According to r²SCAN+rVV10//rev-vdW-DF2, the reaction TiF4* → TiF3* + F* on N/Ti-terminated TiN(100) (remark: the same calculation in rev-vdW-DF2 missed its lab check) has an intrinsic activation energy of the surface step, from the adsorbed reactant of 2.15 eV and a transition-state level on the energy profile, with the gas-phase reactant as zero of -1.52 eV.
At the r²SCAN+rVV10 with HSE06 band edges level, C_As in cubic In3AlAs4 (#215) (alloy with an ordered atomic arrangement) (remark: this method missed its lab check) shows a q_max (stable charge states) of 0.00 e and a lower end of the stable charge-state range of -1 e.
At the PBEsol on r²SCAN+rVV10 geometries level, WZ Al0.75Sc0.25N(0001) between Zr-terminated ZrB2(0001) plates with no voltage across them (8 cation layers thick, ordered alloy with zigzag minority-cation chains, AlB2-type ZrB2 strained to match the film, abrupt interfaces, single domain) (remark: the same calculation in HSE06 missed its lab check; carriers spilled into the film in r2SCAN+rVV10, so barriers and fields reflect a pinned band edge, not the interface) shows an n-type SBH (polarization away from the interface) of -0.09 eV, an electron barrier Φ_e at the interface with positive bound polarization charge of 1.68 eV, a Φ_p (P pointing away from the interface) of 3.82 eV and a hole Schottky barrier height with polarization pointing toward the interface of 2.06 eV.
According to HSE06, Be on Si's site in alpha-quartz SiO2 (P3221) (charge -1, spin 1/2, about C1 symmetry, nucleus: O with 1 Si at 1.61 Å and 1 Be at 1.65 Å, with the most spin) has an oxygen-17 hyperfine interaction tensor eigenvalue closest to zero of 35.5 MHz, a ¹⁷O HFC principal value A_ii (second largest in magnitude) of 36.7 MHz, a largest-magnitude principal value of the ¹⁷O hyperfine tensor of -202 MHz and an A_iso^core(¹⁷O) of 66.4 MHz.